polar orthorhombic Hf₀.₅Zr₀.₅O₂ (Pca2₁) with C on 3.12% of anion sites, charge-compensated by vacancies on 3.12% of O sites (stress-free, one quasi-random Hf16Zr16C2O60 cell) was studied in r²SCAN+rVV10 (remark: not checked against measurements), where its B_H equals 222 GPa and its shear modulus (Voigt–Reuss–Hill average) equals 102 GPa.
Rh(CO) adsorbed on the Rh (100) facet was studied in rev-vdW-DF2, where its Bader charge on the adsorbate (net) equals -0.26 e, its ΔΦ (after minus before adsorption) at one adsorbate per 1.16 nm² equals -0.01 eV and its top harmonic vibrational frequency of the adsorbed species equals 1649 cm-1.
amorphous HfO₂ with one added Pd atom (charge +1, Fermi level at mid-gap, mean over cells' lowest sites) was studied in DD-PBE0 on r²SCAN geometries (remark: not checked against measurements; a learned potential made the glass; the glass settled further in some cells), where its solution energy relative to a free Pd atom equals -1.48 eV.
Within r²SCAN+rVV10, the reaction O-H* + Ta(NtBu)(NMe2)3 → O-Ta(NtBu)(NMe2)2* + HNMe2 (first ligand exchange) on α-cristobalite SiO2(101) with 4.9 single silanols per nm² (1.63 nm² cell) is found to have a vacuum-referenced highest occupied level of the reacted slab once any volatile product has desorbed of -5.44 eV, an E_LUMO − E_vac of the slab after reaction, with any gaseous byproduct removed of -1.04 eV and a change in slab dipole per cell along the outward normal from before to after the step, once any volatile product has left of 0.66 e Å.
A silicon–arsenic defect pair (Si_Ge–As_Ge) in rutile GeO₂ (P4₂/mnm) (charge +1, atom: Si with 6 O at 1.79 to 1.93 Å, part of the defect) was studied in r²SCAN, where its net Bader charge on Si in the ground state equals 3.25 e.
the surface reaction Ir(CH₂CHCH₂)(CO)₃_ads → Ir(CH₂CHCH)(CO)₃_ads + H_ads on single-crystal Ir(111) was studied in RPBE//rev-vdW-DF2 (remark: a bond is so stretched that an adsorbate may be little more than its pieces; a ligand is bound by another atom than usual; the barrier may be far too high, as the path may not begin at the reactant's lowest pose; it probably has a faster way to split), where its activation barrier relative to the adsorbed reactant equals 0.83 eV.
Within r²SCAN + T-matrix and Boltzmann transport, substitutional niobium in Ge (charge +1, Nb relaxed off the site, like an interstitial beside a vacancy, no free-carrier scattering, 1e20 defects/cm³) (remark: this method missed its lab check on dopants that give free carriers; rough, as its electronic state depends on the k-points) is found to have an average phonon-defect scattering rate at 0.5 THz of 0.079 ns⁻¹, an average phonon-defect scattering rate at 1 THz of 1.5 ns⁻¹, an average phonon-defect scattering rate at 1.5 THz of 22 ns⁻¹, an average phonon-defect scattering rate at 2 THz of 74 ns⁻¹, an average phonon-defect scattering rate at 3 THz of 150 ns⁻¹ and an average phonon-defect scattering rate at 4 THz of 170 ns⁻¹.
Within HSE, a zinc–carbon defect pair (Zn_Al–C_O) in sapphire (Al₂O₃) (charge 0, spin 1/2, about C1 symmetry, nucleus: Al with 6 O at 1.83 to 1.98 Å, 2.89 Å from the atom with the most spin) (remark: this charge is never the stable one; the isotropic part lacks core polarization) is found to have a ²⁷Al isotropic hyperfine coupling constant of 19.7 MHz and a ²⁷Al anisotropic hyperfine constant b (A∥ = a + 2b) of 1.68 MHz.
Within rev-vdW-DF2, Cl diffusing outward at the Ru(0001) surface (1.7 Cl atoms/nm², from its most stable site 2.15 to 4.3 Å deep to that on the surface) (remark: not checked against measurements; metastable, as a structure with a displaced host atom lies over 1 eV lower; the saddle leads to a state with a displaced host atom; not the effective barrier, as the route passes a lower minimum that would trap the atom) is found to have a transition-state energy relative to the initial state, excluding zero-point energy of 0.10 eV.
Within PBEsol on r²SCAN geometries, a bismuth dopant on a tantalum site in hexagonal Si₂Ta (P6₂22) (rich limits set by the pure elements or spontaneous vacancies, ignoring other compounds) (remark: not checked against measurements) is found to have a Bi impurity formation energy in the Ta-rich limit, referenced to bulk Bi of 6.44 eV and a Bi impurity formation energy in the Si-rich limit, referenced to bulk Bi of 4.70 eV.
V_O–S complex near the a-HfO₂/a-InGaZnO₄ interface (5.7 Å into the amorphous HfO2 from interface 1) was studied in HSE (remark: one site in one model; a metastable level; the defect moves or rebonds away from this site; includes a wider rearrangement of the stack; this method missed its lab check), where its ε(+1/0) − E_VBM, a-InGaZnO₄ equals 2.39 eV.
Within B3LYP-D4/C-PCM with no outer waters, [Pt(NO₃)(OH)₃(H₂O)₂] in water (octahedral, singlet, ligand bound by 1 O; ligand, in any protonation state: nitrate) is found to have a length of the platinum–oxygen bond to the ligand of 2.090 Å, a Pt–OH bond length of 1.956 Å and a length of the Pt–O(aqua) bond of 2.112 Å.
Within HISS, an aluminum-on-nitrogen antisite defect in AlN (net spin 2 μB at charge +2 and 3 μB at charge +1) (remark: this method missed its lab check) is found to have a (2+/1+) thermodynamic transition level above the valence band edge of 3.19 eV and a (2+/1+) thermodynamic transition level below the conduction band edge of 3.43 eV.
Within RPBE//rev-vdW-DF2, Co(acac)2 adsorbed on Si-terminated CoSi2(111) precovered with 5.4 Cl per nm² (1.49 nm² cell, acac: acetylacetonate) (remark: the same calculation in rev-vdW-DF2 missed its lab check on clean surfaces; it binds differently on the clean surface) is found to have a change in adsorbate binding energy from the clean surface (positive = weakened, negative = strengthened) of -0.62 eV.
Within DD-PBE0 on HSE06 geometries, a vacancy–aluminum defect pair (V_Mg–Al_Mg) in MgO (charge +1, spin 1, about C2v symmetry, nucleus: Al with 6 O at 1.91 to 2.05 Å, part of the defect, 3.58 Å from the atom with the most spin) is found to have a quadrupole coupling constant C_Q(²⁷Al) of -1.80 MHz and an atomic spin population (Voronoi partitioning) of -0.001 electrons.
Within TASK on r²SCAN+rVV10 geometries, S-site-doped 2H-WS₂ (P63/mmc) with an atomic ratio F/(S + F) of 1% (3.7×10²⁰ cm⁻³) (bulk layered crystal, periodic array of neutral dopants, at the undoped r2SCAN+rVV10 lattice, site symmetry m, no spin-orbit coupling) (remark: not checked against measurements; another form is close in energy, and other methods may prefer it; one dopant per cell can't show mixed charge states) is found to have a number of mobile carriers per dopant in the bands of the host of 0.00.
The reaction Zn(C2H5)2(g) + NH2* → NH(ZnC2H5)* + C2H6(g) (exchange with a surface group; the two bonds swap partners) at a surface Ga atom on otherwise adsorbate-free GaN(101̄0) surface (a neighbouring N bears H, 1.32 nm² cell) was studied in RPBE//r²SCAN+rVV10 (remark: not checked against measurements; a barrierless path may exist; a higher saddle may lie on the way; the saddle covers only a later part of the step; the saddle covers only part of the step), where its reverse barrier from the adsorbed products equals 0.61 eV.
a single Ir adatom at an A step (with a square microfacet) of Ti(0001) was studied in transition-state theory on RPBE with PBEsol's prefactor (remark: the same calculation in r2SCAN+rVV10 missed its lab check on barriers; the adatom is metastable, as it's lower once it enters or rearranges the surface; the prefactor is assumed, and may be tenfold off), where its exchange-mediated step-descent rate per path, 25 °C equals 300 s⁻¹, its exchange-mediated step-descent rate per path, 100 °C equals 29000 s⁻¹, its exchange-mediated step-descent rate per path, 250 °C equals 5.2e+06 s⁻¹ and its exchange-mediated step-descent rate per path, 400 °C equals 9.2e+07 s⁻¹.
Within r²SCAN on HSE06 geometries, As on Si's site next to Si on C's site in 4H-SiC (P63mc) (4H polytype, charge 0, spin 1/2, on the hexagonal site of C and the quasi-cubic site of Si, about Cs symmetry, nucleus: C with 3 Si at 1.87 to 1.88 Å and 1 As at 1.97 Å, 1.97 Å from the atom with the most spin, mean of 2 alike) (remark: this charge is never the stable one; in a test radical the isotropic part was over 25% off the all-electron value) is found to have a ¹³C isotropic hyperfine parameter a_iso of 81.9 MHz and an anisotropic ¹³C HFC A_aniso (A∥ = A_iso + 2A_aniso) of 9.90 MHz.
A tungsten–magnesium defect pair (W_Hf–Mg_Hf) in m-HfO₂ (charge -2, spin 1, about C1 symmetry, nucleus: Hf with 7 O at 2.06 to 2.25 Å, 3.41 Å from the atom with the most spin) was studied in r²SCAN on HSE06 geometries, where its atomic spin population (Voronoi partitioning) equals 0.006 electrons.
Pd on Zn's site in wurtzite ZnO (P63mc) (charge -1, spin 1/2, about Cs symmetry, nucleus: O with 4 Zn at 1.96 to 1.99 Å, 3.25 Å from the atom with the most spin) was studied in DD-PBE0 on HSE06 geometries, where its isotropic hyperfine interaction with the oxygen-17 nucleus equals -5.48 MHz, its ¹⁷O anisotropic HFCC A_aniso (A∥ = A_iso + 2A_aniso) equals -1.27 MHz, its ¹⁷O quadrupole coupling constant equals 0.28 MHz and its atomic spin population (Voronoi partitioning) equals 0.008 electrons.
The band of the symmetric C-H stretch of CH2 bonded to C and three Mo (one mode per cell) at the reacting site after the step ZnEt2 → ZnEt* + Et* on clean Mo(110) (1.1 nm² cell) was studied in rev-vdW-DF2 (remark: the product may have lower forms), where its average length of the bonds undergoing the stretching vibration equals 1.137 Å.
The band of the antisymmetric N-H stretch of weakly hydrogen-bonded NH2 bonded to Si (4 modes per cell) at the reacting site before the step Ru(chd)(CO)3 → Ru(chd)(CO)2* + CO (chd = 1,3-cyclohexadiene) on β-Si₃N₄(0001) with 6.0 NH₂/nm² and 6.0 NH/nm² (1.5 nm² cell) was studied in GGA-PBEsol (remark: such values missed their lab check in r2SCAN+rVV10), where its intensity-weighted ⟨ν̃_harm⟩ equals 3509 cm-1.
An iodine dopant on a selenium site in orthorhombic Sb₂Se₃ (Pnma) (on the 4c site with 3 Sb neighbours at a mean 2.76 Å, with the pure elements as reservoirs) was studied in r²SCAN+rVV10 with HSE06 band edges (remark: a lower state may be missing; not checked against measurements), where its formation energy for E_F in the middle of the band gap equals 0.13 eV and its favored charge state for the Fermi level at the gap center equals 1 e.
Within RPBE, diffusion of the interstitial B along the (211) twin boundary in C11b MoSi2 (remark: not checked against measurements; some host atoms leave their sites in the lowest form) is found to have a defect formation energy at the boundary minus that of the same defect in bulk MoSi₂ of -1.15 eV.
Within RPBE on r²SCAN geometries, the recoil ejection of ZrF from the surface of initially bare monoclinic ZrO2(-111), then modified (O replaced by 2 F: 6.8 per nm²) (kick along the outward normal to the group ZrF as a whole with ligands that it shared with its neighbours, which has 4 Zr-O, 3 Zr-F and 1 F-Zr bonds to the surface and whose Zr lies 2.95 Å below the highest atom, 1.33 nm² cell at 0 K) (remark: not checked against measurements) is found to have an energy to remove a neutral ZrF fragment to infinity without any relaxation of 17.48 eV.
Within HSE06-D3(BJ) on r²SCAN+rVV10 geometries, a bilayer of GaSe-type GaInS2 (S-Ga-In-S from the bottom) on HfSe2 in AbC AbbA stacking (sites lettered from the bottom, anions in capitals, strained to a common lattice) (remark: not checked against measurements) is found to have an electrostatic potential offset between vacuum plateaus (top minus bottom) of -399.6 mV.
the aqueous equilibrium [Co(C10H13N2O8)(H2O)]⁻ ⇌ [Co(C10H12N2O8)(H2O)]²⁻ + H⁺ (ligand, in any protonation state: ethylenediaminetetraacetate) was studied in ωB97M-V/C-PCM//B3LYP-D4 with no outer waters and a literature proton hydration energy (remark: the same calculation in ωB97M-V/SMD missed its lab check), where its −log₁₀ K_a (T = 25 °C) equals 3.7.
Within transition-state theory with Eckart tunneling on PBE0-D3(BJ)//ωB97X-D3(BJ), the reaction of WCl₃F₂ with HF to form WCl₂F₃ and HCl in the gas phase (remark: the same calculation in ωB97M-V missed its lab check on rates; overstated, as the saddle lies below the reactants; strong spin-orbit coupling is left out) is found to have a log₁₀[k_∞(100 °C)/(cm³ molec⁻¹ s⁻¹)] of -11.0, a log₁₀[k_∞(200 °C)/(cm³ molec⁻¹ s⁻¹)] of -11.5, a log₁₀[k_∞(300 °C)/(cm³ molec⁻¹ s⁻¹)] of -11.8 and a log₁₀[k_∞(400 °C)/(cm³ molec⁻¹ s⁻¹)] of -11.9.
Within PW6B95-D3(BJ)//ωB97X-D3(BJ) (ωB97X-V for some structures), the gas-phase oxidative addition Ru(PhEt) + HBr → RuH(PhEt)Br (PhEt: ethylbenzene) (remark: the same calculation in ωB97M-V missed its lab check on transition metals' reaction enthalpies) is found to have a Δ_rH(298 K) of -253.3 kJ mol⁻¹.
Within rev-vdW-DF2//r²SCAN+rVV10, the reaction Cr(acac)* + 2 F* → Cr vacancy + CrF2(acac)(g) at a top Cr atom (originally bonded to 5 F) on CrF3(01-12) at its fivefold site (1.27 nm² cell) (remark: not checked against measurements; includes a rearrangement of the surface; its electronic state is in doubt) is found to have an etch product desorption energy of 5.71 eV.
Heᵢ diffusion in tetragonal IrO₂ (P4₂/mnm) was studied in PBEsol on rescaled r²SCAN geometries (remark: not checked against measurements), where its classical energy barrier to three-dimensional migration (no ZPE) equals 1.54 eV and its 3D diffusion barrier with r2SCAN zero-point correction equals 1.57 eV.